First-principles data

When a neutral Ag vacancy in Cs2AgSbTe4 (space group Fddd) is calculated with r2SCAN, the change of the net moment by a vacancy is 0.00 μB.